At the DFT-r2SCAN level, CaLaNi₂ (Amm2) shows a mass density of 5.51 g/cm3, a decomposition energy (negative if stable) of 40 meV per atom, a cohesive energy (E_coh) of 4.00 eV per atom and a DOS(EF) of 0.71 per eV per atom.

At the DFT-r2SCAN level, Hf₈C₃N₄ (C2/m) shows a mass density of 13.20 g/cm3, a decomposition energy (negative if stable) of 25 meV per atom, a cohesive energy (E_coh) of 7.70 eV per atom and a DOS(EF) of 0.18 per eV per atom.

According to r2SCAN+rVV10, Bi₂Sn₃Te₂S₄ (R3̄m) has a mass density of 6.32 g/cm3, a decomposition energy (negative if stable) of 55 meV per atom and a cohesive energy (E_coh) of 3.37 eV per atom.

At the DFT-r2SCAN level, MgGaF₅ (C2/c) shows a mass density of 3.81 g/cm3, a decomposition energy (negative if stable) of 40 meV per atom and a cohesive energy (E_coh) of 4.54 eV per atom.

According to r2SCAN+rVV10, Bi4TeS2 (R-3m) has a mass density of 8.04 g/cm3, a decomposition energy (negative if stable) of 64 meV per atom, a cohesive energy (E_coh) of 2.91 eV per atom and a DOS(EF) of 0.06 per eV per atom. When Bi4TeS2 (R-3m) is measured, the density is 8.18 g/cm³ (joséite, measured on natural mineral).

According to DFT-r2SCAN, CaAs₂O₆ (P3̄1m) has a mass density of 4.59 g/cm3 and a cohesive energy (E_coh) of 4.70 eV per atom.

According to r2SCAN+U+rVV10, CuMnCl3 (R-3) has a mass density of 3.58 g/cm3 and a decomposition energy (negative if stable) of 18 meV per atom.

At the r2SCAN+rVV10 level, Sc₂SiSe (I4₁/amd) shows a mass density of 4.02 g/cm3, a decomposition energy (negative if stable) of 55 meV per atom, a cohesive energy (E_coh) of 5.33 eV per atom and a DOS(EF) of 0.16 per eV per atom.

According to r2SCAN+U, perovskite neodymium chromite has a mass density of 7.02 g/cm3 and a decomposition energy (negative if stable) of -116 meV per atom. In the lab, it shows a density of 7.088 g/cm³ (perovskite, from unit-cell volume).

According to r2SCAN+rVV10, MgZnSnO₄ (P4₁22) has a mass density of 5.69 g/cm3, a decomposition energy (negative if stable) of -19 meV per atom and a cohesive energy (E_coh) of 4.82 eV per atom.

According to r2SCAN+rVV10, Pd₄AuIn₃ (P4/mmm) has a mass density of 11.95 g/cm3, a decomposition energy (negative if stable) of 13 meV per atom, a cohesive energy (E_coh) of 4.22 eV per atom and a DOS(EF) of 0.34 per eV per atom.

At the DFT-r2SCAN level, Sb₃O₄F (Pc) (no spin) shows a mass density of 5.54 g/cm3 and a cohesive energy (E_coh) of 4.06 eV per atom.

According to DFT-r2SCAN, TaIr₂ (Cmcm) has a mass density of 20.41 g/cm3, a cohesive energy (E_coh) of 7.94 eV per atom and a DOS(EF) of 0.54 per eV per atom.

According to r2SCAN+rVV10, 2H-MoSe2 (P63/mmc) has a mass density of 6.81 g/cm3, a decomposition energy (negative if stable) of -236 meV per atom and a cohesive energy (E_coh) of 4.56 eV per atom. As measured, MoSe2 (P63/mmc) has a density of 6.9 g/cm³ and a cohesive energy of 4.55 eV per atom (heats of formation).

At the r2SCAN+rVV10 level, YInTe3 (R3m) shows a mass density of 5.90 g/cm3, a decomposition energy (negative if stable) of 83 meV per atom and a cohesive energy (E_coh) of 3.87 eV per atom.

At the r2SCAN+rVV10 level, HgBeTe₂ (I4̄2d) shows a mass density of 6.97 g/cm3, a decomposition energy (negative if stable) of 13 meV per atom and a cohesive energy (E_coh) of 2.71 eV per atom.